Within RS-DDH, TlNO2 in P3121 (biaxial ε∥ = -2.4%, (0001) plane) is found to have a computed bandgap energy of 3.58 eV.
Al7PAs4Sb2 in R3m was studied in DFT (PBEsol), where its compression modulus equals 67 GPa.
Within DFT-LDA, Pd7AlGe2 in I4/mmm is found to have a computed bandgap energy of 0.00 eV.
CuF3 in C2/m was studied in PBEsol+D3(BJ), where its computed bandgap energy equals 0.62 eV.
InSe2 in P1 was studied in DFT (PBEsol) (remark: doubtful: this method may have relaxed the cell to another structure than the given one), where its average volume per atom equals 26.9 Å3/atom.
InFeIr2 in Fm-3m (at the lattice parameters of MgFeIr2) was studied in PET-OMat-S (machine-learned potential), where its G_VRH equals 65.57 GPa, its Young's modulus (Voigt–Reuss–Hill average) equals 180.4 GPa, its elastic stiffness c11 equals 267.6 GPa, its elastic stiffness c12 equals 228.1 GPa, its elastic stiffness c44 equals 137.7 GPa and its Poisson's ratio (Voigt–Reuss–Hill average) equals 0.375.
Within r2SCAN meta-GGA, PtNi2Ge4 in R-3m (biaxial ε∥ = -1.2%, (0001) plane) is found to have a density of electronic states g(E) within roughly 0.2 eV on either side of the Fermi level of 0.319 states/eV per atom, a strain energy Es of 3.925 meV per atom and a mean in-plane stress σ∥ (positive = tensile) of -3.529 GPa.
Mn2Fe2Ni3 in R3m was studied in MEAM (force field), where its average volume per atom equals 11.6 Å3/atom.
Within EAM (force field), FePtCo14 in Amm2 is found to have a compression modulus of 183 GPa.
Within HISS, Cu3IrIn8 in Pm-3m is found to have a computed bandgap energy of 0.00 eV.
Within TM, CrPb in P21 (remark: doubtful: it includes the strain energy of another functional's geometry) is found to have a heat of formation of 0.62 eV/atom.
ZrSi6CGe6 in R3m was studied in r2SCAN meta-GGA, where its heat of formation equals 0.20 eV/atom.
Zr2PdSi2 in P4/mbm was studied in SOGGA, where its heat of formation equals -1.06 eV/atom.
C2H6Zn in P21/c (at 2 GPa) was studied in HSE06+D3(BJ) (remark: doubtful), where its hole eff. mass (directional harmonic avg.) equals 1.802 mₑ.
Ti3VC2P2 in P-3m1 was studied in PBEsol+DMFT, where its maximum dynamically screened moment of a d shell in the paramagnetic state equals 0.154 Bohr magnetons, its instantaneous d-shell moment (maximum over sites) equals 1.786 Bohr magnetons and its QP mass enhancement equals 1.127.
Within MACE-MPA-0 (machine-learned potential), PtNi4 in I4/m (biaxial ε∥ = +0.8%, (001) plane) is found to have an average volume per atom of 12.0 Å3/atom.